First-principles data

cyclo[C(CC)CHCHC(CH₂)CHCH](ads) + O(ads) → cyclo[C(CC)CHCHC(CH)CHCH](ads) + OH(ads) on Ru(0001); optB88-vdW//rev-vdW-DF2 (remark: not checked against measurements); reaction energy (each species adsorbed separately) 0.79 eV
the reaction CHNH* → CNH* + H* on Mo(321); r²SCAN+rVV10//rev-vdW-DF2 (remark: not checked against measurements); reaction energy (each species adsorbed separately) -0.45 eV